Computed values

- monoclinic YCs₄F₇ (#12): r2SCAN + SOC hole-band spin splitting 0.00 meV, α (VB spin splitting) 0.00 eV Å, spin splitting Δ_CB 0.00 meV, conduction-band spin-splitting constant α 0.00 eV Å
- monoclinic TlYS₂O₈ (#12): r2SCAN + SOC hole-band spin splitting 0.00 meV, α (VB spin splitting) 0.00 eV Å, spin splitting Δ_CB 0.00 meV, conduction-band spin-splitting constant α 0.00 eV Å